{"compound": "Ba1 F1 S2 Sb1", "space_group": "Pc", "method": "r2SCAN+rVV10", "mean atomic volume [Å^3/atom]": 25.6}
{"compound": "K2 Pt1 Te1", "space_group": "Cmcm", "method": "r2SCAN+rVV10", "mass per unit volume [g/cm³]": 5.61, "energy above the convex hull of competing phases [meV atom⁻¹]": 170, "crystal binding energy relative to isolated atoms [eV atom⁻¹]": 3.35}
{"compound": "Be1 Na1 Sb1", "space_group": "P6_3/mmc", "method": "HSE06", "computed band gap Eg [eV]": 1.48}
{"compound": "alpha-dipotassium ditelluride", "method": "HSE06", "computed band gap Eg [eV]": 1.03}
{"compound": "Cr1 Hf1 K1 S4", "space_group": "P2/m", "method": "r2SCAN", "me* [m_e]": 0.81}
{"compound": "Bi1 Ir2 Y5", "space_group": "I4/mcm", "method": "r2SCAN", "E_f [eV atom⁻¹]": -0.84}
{"compound": "Ba1 Ga1 Si1", "space_group": "P-6m2", "method": "rev-vdW-DF2", "magnetic moment per atom [μ_B/atom]": 0.00}
{"compound": "PbTe (lead telluride)", "space_group": "R-3m", "method": "r2SCAN+rVV10", "mass per unit volume [g/cm³]": 8.07, "energy above the convex hull of competing phases [meV atom⁻¹]": 17, "crystal binding energy relative to isolated atoms [eV atom⁻¹]": 3.25, "experiment": "PbTe (Fm-3m): density 8.16 g/cm³ (300 K), cohesive energy 465 kJ/mol (heats of formation)"}
{"compound": "NaZnF3 (sodium zinc fluoride)", "space_group": "R3c", "method": "HSE06", "computed direct gap Eg^dir [eV]": 6.36}
{"compound": "HoScO3 (holmium scandate)", "space_group": "Pnma", "system": "(112) surface plane", "method": "r2SCAN", "surface energy [J m-2]": 1.36}
{"compound": "Bi2 Ge1 Te4", "space_group": "R-3m", "method": "r2SCAN", "ε∞": 25.65}
{"compound": "Li2 N1 Pt1", "space_group": "P6/mmm", "method": "r2SCAN+rVV10", "mass per unit volume [g/cm³]": 7.70, "energy above the convex hull of competing phases [meV atom⁻¹]": 146, "crystal binding energy relative to isolated atoms [eV atom⁻¹]": 3.91, "Fermi-level density of states [per eV per atom]": 0.22}